When YInTiO5 (space group Pbam, orthorhombic) is calculated with r²SCAN, the volume is 12.4 Å3/atom.